First-principles data

[DFT (r2SCAN)] CaZnPN [P4/nmm], on the lattice of CaNiPN: density of states within about 0.2 eV of the Fermi level = 0.139 states/eV per atom
[v2-sregTM] Cu₃SbSe₄ [P-43m]: density of states within about 0.2 eV of the Fermi level = 0.328 states/eV per atom